hexagonal NbIrIn (101̄0) in No. 189, 20.0 Å slab; r2SCAN+D3(BJ)+SOC; N(E) within ~0.2 eV of EF 0.504 states/eV per atom
orthorhombic Ta₃Al (001) in No. 63, 9.3 Å slab; LDA; N(E) within ~0.2 eV of EF 0.843 states/eV per atom
ZrCoPt2 in I4/mmm, (100) surface, 3.9 Å film; HSE; N(E) within ~0.2 eV of EF 0.450 states/eV per atom; largest local spin magnetic moment μ_spin 2.488 μ_B
hexagonal ScPtNiGa (112̄0) in No. 187, 6.2 Å slab; BEEF-vdW; N(E) within ~0.2 eV of EF 0.735 states/eV per atom